Simulation summary

When the reaction Mo(PhEt)2 → C16H19Mo* + H* (by C-H scission; Mo(PhEt)2 = bis(ethylbenzene)molybdenum) at a full inhibitor layer of trimethoxy(propyl)silane (bound by Si(nPr)(OMe)3 → SiC5H13O2* + CH2O* + ½ H2; 2.0 per nm²) on bare W(110) surface (1.48 nm² supercell) is calculated with r²SCAN+rVV10 (remark: the inhibitors move aside, over an unknown barrier), the Bader partial charge on the reacting C atom in the transition-state structure is -0.24 e and the Bader partial charge on the reacting H atom in the transition-state structure is -0.13 e.
We ran r²SCAN+rVV10 on the reaction Mo(cht)(CO)3 → Mo(cht)(CO)2* + CO* (Mo(cht)(CO)3 = tricarbonyl(cycloheptatriene)molybdenum) at a full inhibitor layer of trimethoxy(propyl)silane (bound by Si(nPr)(OMe)3 → SiC5H13O2* + CH2O* + ½ H2; 2.0 per nm²), less one molecule per cell, on bare Mo(110) surface (1.54 nm² supercell) (remark: a spectator ligand has slipped on or left its metal; an unconfirmed saddle; the inhibitors move aside, over an unknown barrier) and found that its Bader partial charge on the reacting C atom in the transition-state structure is 0.04 e.
We ran r²SCAN+rVV10 on the reaction IiPr → C9H15N2* + H* (by C-H scission; IiPr = 1,3-diisopropylimidazol-2-ylidene) on bare Cu(111) surface (1.48 nm² supercell) and found that its Bader partial charge on the reacting C atom in the transition-state structure is 0.23 e and its Bader partial charge on the reacting H atom in the transition-state structure is -0.12 e.
When the reaction PhNMe2 → C8H10N* + H* (by C-H scission; PhNMe2 = N,N-dimethylaniline) on bare Ru(0001) (1.01 nm² cell) is calculated with r²SCAN+rVV10, the Bader partial charge on the reacting C atom in the transition-state structure is 0.16 e and the Bader partial charge on the reacting H atom in the transition-state structure is 0.01 e.